Computed values

r2SCAN meta-GGA run on Ca2FeIr4Si3 (space group P-4m2) finished: Fe 3d electron count per atom (filled states) = 6.6, occupied Fe 3d band centre relative to EF = -3.53 eV, Ir 5d electron count per atom (filled states) = 8.3, occupied Ir 5d band centre relative to EF = -3.34 eV, Si 3p electron count per atom (filled states) = 3.0, occupied Si 3p band centre relative to EF = -4.27 eV
r2SCAN meta-GGA run on Pt5Si2Sr (space group Immm, orthorhombic) finished: mean Bader atomic volume of strontium = 16.8 Å³, mean Bader atomic volume of platinum = 20.2 Å³, mean Bader atomic volume of silicon = 9.4 Å³